Simulation summary

Formula, Space group, Case, Method, Remark, Result
"nitrogen incorporated in place of oxygen in an amorphous oxide of In, Ga and Zn in the atomic ratio 1:2:1", -, "at an O site originally bonded to Zn at 1.87 Å, Zn at 1.91 Å, In at 1.99 Å, Fermi level at the conduction band minimum, against ½N2 and ½O2", HSE06 (relaxed in HSE06), "a learned potential made the glass; not checked against measurements, and a related check on crystals missed; one site in one model", E^f (q = -1) 3.47 eV
tetragonal P42/nmc Hf0.5Zr0.5O2 with Ti substituting 6.25% of the cations, -, "clamped to the polar phase's (111) plane at +1% biaxial strain, in its own lowest orientation, one quasi-random Hf15Zr15Ti2O64 cell", HSE06 on r²SCAN+rVV10 geometries, the same calculation in r2SCAN+rVV10 missed its lab check, energy relative to the polar o-phase (Pca2_1) film 32.2 meV per formula unit
hydroxylated m-ZrO2(-111) surface (4.5 bridging OH/nm²), -, "reaction MoCl5 → MoCl4* + Cl* at a full inhibitor layer of bis(dimethylamino)dimethylsilane (bound by SiMe2(NMe2)2 + H* → SiC4H12N* + C2H7N; 2.3 per nm²), less one molecule per cell,, 1.33 nm² cell", optB88-vdW//r²SCAN+rVV10, "not checked against measurements; from a constrained structure, not a true saddle", "apparent activation energy relative to the separated reactants -2.56 eV; activation energy Ea referenced to the adsorbed state 0.80 eV; shift of the transition-state energy by the inhibitor, inhibited less uninhibited surface, each at its best site 0.16 eV"
cubic RuAl, "Pm-3m, cubic", "substitutional Ta on the Ru sublattice at an anti-phase boundary on (110), with a shift of 1/2[1-11], after sliding sideways from the ideal structure", DFT (r2SCAN), not checked against measurements; the reference site may not be converged, "E_seg at the site nearest the fault plane, negative for binding -0.025 eV; minimum segregation energy among sites near the fault, negative if attractive -0.029 eV"
CH3CH(C)NCHCNC(CH2)CH2* + O* -> CH3CH(C)NCHCNC(CH)CH2* + OH* on Ni (111), -, -, r²SCAN+rVV10//rev-vdW-DF2, the same calculation in rev-vdW-DF2 missed its lab check; its magnetic state may differ from rev-vdW-DF2's, transition-state energy relative to the separately adsorbed reactants 1.52 eV
low-k organosilicate glass (SiCOH) with a 1:1 CH3:Si ratio (Si22C22O33H66 supercell), -, "one CH4 molecule, at one cell's bottleneck, centred 1.88 Å from the nearest atom of the undisturbed glass, closest contact H to H 2.06 Å", PBE0-D3(BJ) on r²SCAN+rVV10 geometries, "not checked against measurements; the glass is a bond-switching model; what the saddle joins is unconfirmed; the top is approximate, as no saddle converged", "overall permeation barrier along the optimal minimum-energy path (MEP) through the glass, referenced to the isolated gas species 0.29 eV; energy barrier for diffusion along the easiest path through the glass (highest point minus lowest-energy site) 0.56 eV"
"bare, unpassivated (110) NiAl", -, "F atom (bonded to Si; one of 2 alike) of intact adsorbed SiF4, coverage 1.08 per nm²", RPBE ΔSCF on r²SCAN+rVV10 geometries, "its lab check passed, but had no case like this; partly dissociated, with a bond stretched by over 18%", F 1s XPS peak position on a Fermi-referenced binding-energy scale calibrated with one measured line 685.66 eV
five-coordinate site of ScF3(100), -, "reaction Sc(OCH3)2* + F* + Si(CH3)3(OCH3)(g) → Sc(OCH3)3* + SiF(CH3)3(g) at a top Sc atom (originally bonded to 5 F), 1.62 nm² cell", rev-vdW-DF2//r²SCAN+rVV10, not checked against measurements; a state may be metastable, reaction energy of the ligand's uptake 0.33 eV
"SiCl4 on clean NiSi(010) (Pnma setting, b the shortest axis)", -, "coverage 0.89 per nm², intact", RPA@PBEsol//r²SCAN+rVV10, "not checked against measurements; the thin slab distorts; the surface is metastable, as it has a lower form; at best metastable, as a reacted form is lower in r2SCAN+rVV10", Ead (negative values indicate attraction to the surface) -0.86 eV
fluorine–osmium neutral-atom pair in isolation, -, "lowest electronic state found, relative to the separate atoms", scalar-relativistic MP2, "not checked against measurements; lacks spin-orbit coupling, which matters here", interaction energy at a separation of 1.4 Å 2.019 eV; interaction energy at a separation of 1.5 Å -1.415 eV; interaction energy at a separation of 1.6 Å -3.190 eV
amorphous 2:3:1 indium-gallium-zinc oxide, -, "Ga atom (neighbours O at 1.88, 1.88 and 1.88 Å; nearest metal Ga at 3.01 Å; 2.19 Å from the defect) with the most spin in its sphere at an O vacancy (charge +1; the missing O was bonded to 2 Ga and 1 Zn; nearest metals Ga at 1.8 Å, Zn at 2.1 Å, Ga at 2.2 Å, Zn at 2.8 Å and Ga at 3.2 Å)", DFT (r2SCAN), a learned potential made the glass; it may ionize in a larger cell; this form is never the stable one in HSE06, l = 0 component of the spin population in the atom's PAW augmentation sphere 0.134 electrons; α minus β p-electron population in the atom's PAW sphere 0.092 electrons; nd↑ − nd↓ in the atom's PAW sphere 0.005 electrons
m-phase HfO2 (P21/c) with a titanium content of 12.5% of all cations, -, "clamped to the polar phase's (001) plane at +2% biaxial strain, in its own lowest orientation, one quasi-random Hf28Ti4O64 cell", DFT (r2SCAN), not checked against measurements, "⟨ε^S⟩, static relative permittivity 20.2; strain-clamped static permittivity along the film normal, with both the long axis and the twofold axis in the plane of the film 23.7; mean high-frequency relative permittivity 4.78; minimum principal static dielectric constant (clamped, constant strain) 16.0; intermediate principal low-frequency dielectric constant at constant strain, ionic plus electronic 20.8; ε_max^S (static, largest principal value) 23.9"